Simulation summary

r2SCAN ΔSCF on r2SCAN+rVV10 geometries gives a surface Cu atom (bonded to 9 Cu, and to O of the adsorbate; 0.2 Å above the adsorbate-free surface's top heavy atom) beside the adsorbed product of the step AlMe2(OiPr) → AlMe(OiPr)* + Me* on bare (111)-oriented copper surface (areal coverage of 1.14 per square nanometer) (remark: its lab check passed, but had no case like this; the product may have lower forms) a binding energy of the Cu 2p3/2 photoemission line (zero at the Fermi level, calibrated using one measured line) of 932.40 eV, a Cu 2p3/2 binding energy shift relative to the substrate peak of -0.40 eV, an initial-state Cu 2p3/2 chemical shift referenced to the substrate signal of -0.42 eV and a final-state contribution to the Cu 2p3/2 core-level shift relative to the substrate peak of 0.02 eV.
hybrid DFT (HSE06) gives a Si dangling bond (backed by three Si, a centre of the Pb family) with added H near the interface of interface between SiO2 and Si(001) (1.0 Å on the silicon side of interface no. 1) (remark: one site in one model; a lower structure may be missing; this method missed its lab check) a binding energy of H relative to a free H atom (positive if bound), charge state 0 before and after binding of 3.49 eV, a binding energy relative to an isolated H atom with the Fermi level at the Si valence band maximum (positive = bound) of 3.49 eV, an energy required to remove H as a free atom with E_F at the center of the Si bandgap of 3.49 eV and a H binding energy with respect to the isolated atom, Fermi energy at the conduction-band edge of Si (positive if binding is favourable) of 3.14 eV.
DFT (r2SCAN) predicts that fluorine at the coincidence-lattice interface of copper (111) with the nitrogen-terminated (0001) face of WC-type TaN (site of lowest segregation energy, one solute atom per 0.66 nm², near-coincidence match of 4:3 surface cells, in-plane rotation 30°, misfit accommodated by straining TaN -0.6% and -0.6%) (remark: an idealized interface, with no sites tried inside the TaN) has a distance from the F solute to the nearest Cu atom of 2.08 Å, a distance from the F solute to the nearest N atom of 2.71 Å, an atoms-in-molecules (AIM) charge of the F solute atom of -0.75 e and an atomic volume of the F solute (Voronoi) of 11.1 Å3.
DFT (r2SCAN) predicts that interstitial B in monoclinic ZrO2 (space group P21/c) has a Bader charge of the B atom in charge state -1 of 0.15 e and a Bader charge of the B atom in charge state -3 of -0.68 e.
HSE06-D3(BJ)//r2SCAN+rVV10 gives the reaction Zr(NMe2)3* + F* + HNMe2(g) → Zr(NMe2)4* + HF(g) at a top Zr atom (originally bonded to 6 F) on β-ZrF4(-111) surface (1.80 nm² surface cell) (remark: not checked against measurements; a state may be metastable) a ΔE_uptake of the ligand of 1.13 eV.
r2SCAN+rVV10 gives a Si atom (in Cl2HSi; bonded to H and 2 Cl, and to O of the surface) of reacted SiHCl3 (split into Cl2HSi (on O) and Cl (on Zn)) on hydroxylated wurtzite ZnO(0001), with 5.6 bridging OH per nm² (coverage 0.92 per nm²) (remark: the slab has an unscreened polarization field; other products may be lower) a Si-H bond distance of 1.48 Å, a Si-Cl bond length (min) of 2.04 Å, a distance from Si to its farthest bonded Cl neighbor of 2.11 Å, a Si(adsorbate)-O(surface) bond distance of 1.57 Å and a height z (z = 0 at the top heavy atom of the adsorbate-free surface) of 1.8 Å.
hybrid DFT (HSE06) gives Rh substituting for Hf in t-HfO2 (remark: less sure for a partly filled d or f shell; the host's gap may be too narrow) a (0/2+) thermodynamic transition level above the valence band edge of 1.73 eV, a (0/2+) thermodynamic transition level below the conduction band edge of 4.61 eV, a (-/0) thermodynamic transition level above the valence band edge of 2.53 eV, a (-/0) thermodynamic transition level below the conduction band edge of 3.81 eV, a (2-/-) thermodynamic transition level above the valence band edge of 3.29 eV and a (2-/-) thermodynamic transition level below the conduction band edge of 3.05 eV.
hybrid DFT (HSE06) gives the complex formed by W substituting for Hf and an O-site vacancy in HfZrO4 (space group #7) (ordered alloy, lowest-energy configuration for each charge state) (remark: the spin is unsure; the supercell may bias an open shell's anisotropy; its two charges lie on unlike sites or axes; not checked against measurements) a thermodynamic transition level ε(+3/+2) relative to the valence band maximum at a hydrostatic volumetric strain of -1.5% of 3.149 eV, a thermodynamic transition level ε(+3/+2) relative to the valence band maximum at a hydrostatic volumetric strain of +1.5% of 3.299 eV, a defect level E(+3/+2) − E_v, (001) biaxial strain of -2% of 3.079 eV, a (+3/+2) charge transition level above the VBM at -1% strain under uniaxial stress along [100] of 3.195 eV and a (+3/+2) charge transition level above the VBM at +1% strain under uniaxial stress along [100] of 3.258 eV.